hexagonal Ni$_{2}$GaGe (space group P6$_{3}$/mmc, hexagonal) was studied in DFT (r2SCAN), where its N(E) within ~0.2 eV of E$_{F}$ equals 0.304 states/eV per atom. Within DFT (LDA), monoclinic BaSr$_{2}$Tl$_{3}$S$_{3}$Cl$_{3}$ (space group Cm, monoclinic) is found to have a hole eff. mass (directional harmonic avg.) of 0.682 m0. orthorhombic ordered Sn$_{0.5}$Si$_{0.5}$O$_{2}$ (space group Cmmm, orthorhombic) (ε$_{biax}$ = -3% in the (001) plane) was studied in DFT (LDA), where its mean atomic volume equals 9 Å^3/atom. Within hybrid DFT (HSE06), trigonal SrBi$_{2}$O$_{6}$ (space group P-31m, trigonal) (ε$_{biax}$ = +1.5% in the (10-10) plane) is found to have a lowest ω$_{opt}$(Γ) (< 0 if imaginary) of 89.28 1/cm. Within DFT-PBEsol, tetragonal PdCo$_{8}$ (space group I4/mmm, tetragonal) (ε$_{biax}$ = +3% in the (001) plane) is found to have a lowest ω$_{opt}$(Γ) (< 0 if imaginary) of 128.2 1/cm. Within PBEsol+SOC, rhombohedral Fe$_{2}$Pd$_{2}$Al (space group R-3m, rhombohedral) is found to have a magnetization M of 1.1 μB/atom. Within WC, hexagonal TiRhAs (space group P-62m, hexagonal) (remark: doubtful: it includes the strain energy of another functional's geometry) is found to have a heat of formation of -0.9 eV/atom. Within DFT-PBEsol, LiBeAs (space group P-6m2) is found to have a N(E) within ~0.2 eV of E$_{F}$ of 0.259 states/eV per atom and a mean Fermi velocity ⟨v$_{F}$⟩ of 9.136 10⁵ m/s. Within DFT (r2SCAN), V2ZnN (space group P63/mmc) (on the lattice of Ti2ZnN) is found to have a N(E) within ~0.2 eV of E$_{F}$ of 0.663 states/eV per atom. Within DFT-PBEsol, 27R-SiC (ε$_{biax}$ = -1.6% in the (0001) plane) is found to have a strain-induced change in total energy of 10.23 meV per atom and an average in-plane stress (tensile positive) of -10.21 GPa. Within rVV10, Pt5Se6Te4 (space group P3m1) (at 1.5 GPa) is found to have a lowest ω$_{opt}$(Γ) (< 0 if imaginary) of 22.97 1/cm. cubic VRhSb (space group F-43m, cubic) was studied in hybrid DFT (HSE06) (remark: doubtful: the cells may be in different spin or electronic states, so their differences needn't come from the stated change; without LO-TO splitting), where its top zone-centre optical mode equals 192 1/cm. rhombohedral Sn$_{4}$SSe$_{2}$Te (space group R3m, rhombohedral) was studied in PET-MAD-S 1.6 (machine-learned potential), where its incompressibility equals 29 GPa. TaVGe (space group P4/nmm) was studied in r²SCAN+rVV10, where its mean atomic volume equals 15 Å^3/atom. MgScIrSn (space group F-43m) was studied in WC, where its mean atomic volume equals 17 Å^3/atom. monoclinic RbVI$_{6}$ (space group C2/m, monoclinic) was studied in DFT (r2SCAN) (remark: doubtful: it relaxed to a cell whose proportions differ from the given one's by over 8%), where its N(E) within ~0.2 eV of E$_{F}$ equals 0.422 states/eV per atom, its degree of spin polarisation around E$_{F}$ equals 30.53 % and its largest atomic spin magnetic moment equals 2.290 μ_B. Within hybrid DFT (HSE06), trigonal InAl$_{3}$P$_{3}$Sb (space group P3m1, trigonal) is found to have a calculated electronic band gap of 1.1 eV. trigonal LaHfNbO$_{6}$ (space group P-31c, trigonal) was studied in DFT-PBEsol (remark: doubtful), where its electron effective mass m* equals 2.78 m0. tetragonal Li$_{2}$BeSiTe$_{4}$ (space group I-4, tetragonal) (pressure: 6 GPa) was studied in HISS, where its calculated minimum direct band gap equals 2.440 eV. rhombohedral In$_{4}$AlP$_{2}$As$_{3}$ (space group R3m, rhombohedral) was studied in DFT (r2SCAN), where its lattice parameter a equals 4.199 Å, its lattice parameter c equals 51.51 Å, its ρ equals 4.896 g/cm³ and its average nearest-neighbor distance ⟨d$_{NN}$⟩ equals 2.538 Å. Within MS1, monoclinic LaScO$_{3}$ (space group P2$_{1}$/m, monoclinic) (remark: doubtful) is found to have a hole eff. mass (directional harmonic avg.) of 2.515 m0. Within PBEsol+D3, PbZn₃TeSSe₂ (space group No. 8) is found to have a mean atomic volume of 24 Å^3/atom. monoclinic K$_{4}$Pd$_{2}$Te$_{3}$Se (space group Cm, monoclinic) was studied in DFT (r2SCAN), where its calculated electronic band gap equals 0.8 eV. Within SOGGA11, tetragonal Nb$_{4}$Ir (space group I4/m, tetragonal) is found to have a calculated electronic band gap of 0.0 eV.